First-principles data

formula & functional & remark & result \\
\hline
Lu$_3$Pd gate electrode on a-HfO$_2$ & r²SCAN & a learned potential made the glass & work function of the metal surface exposed by separating the interface 3.143 eV; unrelaxed interfacial separation energy per unit area 3.927 J m-2 \\
Hf2Ni on H-terminated diamond(001) & r²SCAN & - & specific interface energy γ$_i$ 2.11 J m-2 \\
KNO$_3$ (11$\bar{2}$0) (R3m) contacted by Hf$_3$Si$_2$ (100) (P4/mbm) & r²SCAN+rVV10 with HSE06 band edges & this method failed a lab check: a barrier's change between two metals on one substrate & φ$_{Bn}$ 1.47 eV; φ$_{Bp}$ 3.58 eV \\
Nb$_3$Al gate electrode on a-Al$_2$O$_3$ & r²SCAN with HSE06 band edges & a learned potential made the glass; doubtful & φ$_{Bp}$ 4.451 eV \\
I4/mcm KN3(112) on Pca21 CoAsS(010) & r²SCAN+rVV10 with HSE06 band edges & - & VBO (KN$_3$ − CoAsS) -0.53 eV; CBO (KN$_3$ − CoAsS) 3.21 eV \\
MgGa$_2$/GaN (0001) interface & r²SCAN & - & specific interface energy γ$_i$ 0.97 J m-2 \\
NbFeSb (100) (F$\bar{4}$3m)/RuP$_2$ (101) (Pnnm) stack & r²SCAN+rVV10 with HSE06 band edges & - & VBO (NbFeSb − RuP$_2$) -0.42 eV; CBO (NbFeSb − RuP$_2$) -0.21 eV \\
Sm (0001) (P6$_3$/mmc)/GaSb (110) (F$\bar{4}$3m) & r²SCAN+rVV10 & this method failed a lab check: work of separation & interfacial work of separation 2.04 J m-2 \\
Pt (111)/LiAlO$_2$ (100) stack & r²SCAN+rVV10 & this method failed a lab check: a work of adhesion's change between two substrates & equilibrium wetting angle θ$_{eq}$ 130 deg \\
AlGaN$_2$ (010) (Pmc2$_1$) [wurtzite (10-10)] contacted by ZrN (100) (Fm$\bar{3}$m) & r²SCAN+rVV10 with HSE06 band edges & this method failed a lab check: a barrier's change between two metals on one substrate & φ$_{Bn}$ 1.84 eV; φ$_{Bp}$ 2.55 eV \\
Re/F-terminated diamond (110) interface & r²SCAN & - & specific interface energy γ$_i$ -1.77 J m-2 \\
CeO$_2$ (111) (Fm$\bar{3}$m) contacted by SrSn$_2$As$_2$ (0001) (R$\bar{3}$m) & r²SCAN+rVV10 with HSE06 band edges & this method failed a lab check: a barrier's change between two metals on one substrate & φ$_{Bn}$ 0.75 eV; φ$_{Bp}$ 2.73 eV \\